We ran r2SCAN meta-GGA on Ti4Fe3Ir (P4/mmm) and found that its heat of formation is -0.43 eV per atom.

We ran r2SCAN meta-GGA on tetragonal SnV2Ta (P4/mmm) and found that its Sn 5p PDOS per atom integrated over occupied states is 3.1 and its occupied Sn 5p band centre relative to EF is -3.81 eV.

When monoclinic Ga2In6Ca (C2/m) is calculated with r2SCAN meta-GGA, the 11 component of the elastic stiffness tensor in Voigt notation is 49.0 GPa, the 12 component of the elastic stiffness tensor in Voigt notation is 43.0 GPa, the 13 component of the elastic stiffness tensor in Voigt notation is 36.6 GPa, the 22 component of the elastic stiffness tensor in Voigt notation is 62.7 GPa, the 23 component of the elastic stiffness tensor in Voigt notation is 34.0 GPa and the 33 component of the elastic stiffness tensor in Voigt notation is 50.9 GPa.

We ran r2SCAN meta-GGA on tetragonal RhNi2Nb2 (P4/mbm) and found that its ρ × λ (worst axis) is 24.7 ×10⁻¹⁶ Ω m².

We ran r2SCAN meta-GGA on BaAuIn (P-62m) and found that its Ba 5p PDOS per atom integrated over occupied states is 6.0, its occupied Ba 5p band centre relative to EF is -13.86 eV, its Au 5d PDOS per atom integrated over occupied states is 9.7, its occupied Au 5d band centre relative to EF is -4.57 eV, its In 5s PDOS per atom integrated over occupied states is 1.5 and its occupied In 5s band centre relative to EF is -5.03 eV.

We ran r2SCAN meta-GGA on orthorhombic CaAmO4B (Pnma) and found that its heat of formation is -3.13 eV per atom.

We ran r2SCAN+rVV10 on monoclinic C16H14Br2N2O2 (P2_1/c) and found that its Bader volume averaged over C sites is 9.6 Å^3, its Bader volume averaged over H sites is 5.5 Å^3, its Bader volume averaged over O sites is 16.6 Å^3, its Bader volume averaged over N sites is 13.7 Å^3 and its Bader volume averaged over Br sites is 38.3 Å^3.

When monoclinic PdCuTeO6 (C2/c) is calculated with r2SCAN meta-GGA, the electron effective mass along b is 2.0 m0, the effective mass mn* for electrons 3° away from the a axis is 2.5 m0 and the electron m* at 3° relative to the a–b plane normal is 7.7 m0.

We ran r2SCAN meta-GGA on hexagonal Ti5Sb (P-62m) and found that its calculated electronic band gap is 0.00 eV.

When Yb2Si2O7 (C2/m) is calculated with r2SCAN meta-GGA, the mean Bader effective charge QB of Yb is 2.24 e, the mean Bader effective charge QB of Si is 3.33 e and the mean Bader effective charge QB of O is -1.59 e.

We ran r2SCAN meta-GGA on BaCa2Au4 (Immm) and found that its unscreened Drude plasma energy is 3.68 eV, its minimum Drude plasma frequency over polarization directions is 3.17 eV, its position of the lowest plasmon resonance is 9.24 eV, its plasmonic FOM (−Re ε/Im ε) at 633 nm is 0.24, its solar absorptance αs (opaque) is 45 % and its visible light transmittance of a 10 nm film is 36 %.

When orthorhombic Cu3Tm2KSe5 (Cmcm) is calculated with r2SCAN meta-GGA, the K 3p PDOS per atom integrated over occupied states is 6.0, the K 3p-band center vs. VBM (occupied states) is -14.31 eV, the Tm 5d PDOS per atom integrated over occupied states is 2.0, the Cu 3d PDOS per atom integrated over occupied states is 9.8, the Cu 3d-band center vs. VBM (occupied states) is -2.11 eV and the Se 4p PDOS per atom integrated over occupied states is 4.8.

When monoclinic DyTb2Tl3Se6 (C2/m) is calculated with r2SCAN+rVV10, the nearest-neighbour bond length d(Dy–Se) is 2.86 Å, the nearest-neighbour bond length d(Tb–Se) is 2.87 Å and the nearest-neighbour bond length d(Tl–Se) is 3.28 Å.

When orthorhombic Al2AuLa (Cmcm) is calculated with r2SCAN meta-GGA, the 44 component of the elastic stiffness tensor in Voigt notation is 38.8 GPa, the 55 component of the elastic stiffness tensor in Voigt notation is 66.5 GPa and the 66 component of the elastic stiffness tensor in Voigt notation is 46.8 GPa.

We ran r2SCAN meta-GGA on tetragonal Al2Y4O (I4/mmm) and found that its mean Bader effective charge QB of Y is 1.49 e, its mean Bader effective charge QB of Al is -2.21 e and its mean Bader effective charge QB of O is -1.54 e.

When orthorhombic AuCu5Pt6 (Immm) is calculated with r2SCAN meta-GGA, the heat of formation is -0.11 eV per atom.